{"formula": "amorphous indium gallium zinc oxide with an atomic ratio of In:Ga:Zn = 1:4:1", "case": "O atom (of a hydroxyl; neighbours Ga at 1.87 Å (which has 4 O), Ga at 2.15 Å (5 O), In at 2.34 Å (6 O); H at 0.995 Å; 1.0 Å from the defect) at interstitial H (charge +1; as a hydroxyl; nearest metals Ga at 2.2 Å, Zn at 2.4 Å, Ga at 2.7 Å, In at 2.8 Å and In at 2.9 Å)", "xc": "LAK on r²SCAN geometries", "remark": "such values missed their lab check; a learned potential made the glass; the sign means little, as η is near 1", "C_Q(¹⁷O) [MHz]": -4.35, "ηQ": 0.97}
{"formula": "amorphous InGaZnO4", "case": "O atom (bonded to 1 Ga and 3 Zn; 3.96 Å from the defect) at an O vacancy with one H 3.5 Å away (charge -1; as H on metal; the missing O was bonded to 3 In and 1 Ga; the metals nearest to the vacant site are In at 1.6 Å, In at 1.8 Å, In at 2.2 Å, Zn at 3.5 Å and Ga at 3.6 Å)", "xc": "r2SCAN meta-GGA", "remark": "such values missed their lab check; a learned potential made the glass; metals trap two of the electrons, and in HSE06 such forms are almost never as stable as charge +1", "C_Q(¹⁷O) [MHz]": 1.06, "ηQ": 0.68}